DFT results

compound  system  functional  remark  result
clean Ge(111) 2×2 surface with Ge adatoms  reaction Si3H8(g) → Si2H5* + SiH3* (dissociative adsorption; Si2H5 goes to the Ge rest atom and SiH3 to the Ge adatom) at an adatom and the nearest rest atom (bare Ge and bare Ge), surface cell area 1.66 nm²  HSE06-D3(BJ)//r2SCAN+rVV10  r2SCAN+rVV10 missed its lab check on barriers  activation barrier (from the adsorbed state) 0.73 eV; transition-state energy (relative to the separated reactants) 0.03 eV; reverse barrier 1.77 eV; overall barrier (largest rise from any state to a later one) 0.73 eV
β-Si3N4(0001) with 6.0 NH2 and 6.0 NH per nm²  etch step (*N)2(*NH)Sn(NH2) + HCl(g) → (*N)2(*NH)SnCl + NH3(g) (HCl replacing NH2; Sn in place of the reacting Si atom), 1.50 nm² cell  r2SCAN+rVV10  this method missed its lab check on barriers; a higher saddle may lie on the way; the saddle covers only a later part of the step  activation barrier (from the start of the path) 0.25 eV; transition-state energy (relative to the separated reactants) -0.94 eV
amorphous SiO₂ surface with 1.4 free OH/nm²  etch step (*O)SiF3 + HF(g) + H2O(g) → *OH + H2O(g) + SiF4(g) (HF breaking the last Si-O back bond, with H2O as the proton's relay; once the site has reacted with 2 HF), Si center with bond distances of 1.56, 1.57 and 1.58 Å to F and 1.59 Å to O before reaction, 1.59 Å bond cleaved, 1.45 nm² simulation cell  HSE06-D3(BJ)//r2SCAN+rVV10 with a ωB97M-V cluster correction  r2SCAN+rVV10 missed its lab check on barriers; a higher saddle may lie on the way; one patch of a glass that a learned potential made; one site of one small amorphous model; the barrier may be largely the molecule's release from another site; the saddle covers only a later part of the step; the surface is metastable, as it has a lower form  activation barrier (from the adsorbed state) 1.54 eV; overall barrier (largest rise from any state to a later one, desorption included) 2.02 eV
Si(100)-(2×1), with one OH and one H on each dimer, and every OH on the same side of the row  reaction O-H* + AlMe2(OiPr) → O-AlMe(OiPr)* + CH4 (first ligand exchange), 1.18 nm² cell  RPBE//r2SCAN+rVV10  r2SCAN+rVV10 missed its lab check on barriers  activation barrier (from the adsorbed state) 0.57 eV; transition-state energy (relative to the separated reactants) 0.33 eV; reverse barrier (from the adsorbed products) 1.56 eV